DFT results

Formula & Space group & System & Functional & Result \\
\hline
(110) L10 AuAg surface & - & 6.2 Å slab & PW91 & density of states within about 0.2 eV of the Fermi energy 0.367 states/eV per atom \\
Hf$_{2}$Ge$_{3}$SiN$_{8}$ & R$\bar{3}$m & - & DFT (LDA) & calculated VBM–CBM gap 2.02 eV \\